An F atom (bonded to Hf of the surface) of reacted MoF6 (split into F5Mo (on Hf and O) and F (on Hf)) on surface-fluorinated monoclinic HfO<sub>2</sub>(001) bearing 7.6 bridging fluorine atoms per square nanometer (adsorbed at a surface density of 0.95 × 10¹⁴ per cm²) was studied in HSE06 ΔSCF on r2SCAN+rVV10 geometries (remark: its lab check passed, but had no case like this; one of several forms of this termination; the surface is metastable, as it has a lower form; other products may be lower), where its core-level F 1s binding energy (from the vacuum level of the adsorbate-free surface, calibrated to one measured line) equals 689.88 eV.